interstitial O near the interface of amorphous Al2O3 on amorphous InGa3Zn2O8, 0.9 Å into the amorphous InGa3Zn2O8 from interface 2, bonded to 1 Al + 1 In + 1 O at charge +2, bonded to 1 Ga + 1 In + 1 Zn at charge -2; TASK (remark: one site in one model; one charge is only metastable; the glass itself may hold the carrier; not converged with the cell's size; the same calculation in HSE06 missed its lab check); Fermi level above the amorphous InGa3Zn2O8 VBM at which charge states +2 and +1 have equal formation energy -0.29 eV; Fermi level above the amorphous InGa3Zn2O8 VBM at which charge states +2 and 0 have equal formation energy -0.27 eV